First-principles data

[DFT (PBE)] (010) GaAlIn3As5 surface [Cm], thickness t = 4.2 Å (remark: doubtful: it includes the strain energy of another functional's geometry): specific surface energy = 0.40 J m⁻²
[PET-MAD-S 1.6 (machine-learned potential)] (11-20) InTaS2 surface [P-6m2], thickness t = 5.0 Å: specific surface energy = 1.13 J m⁻²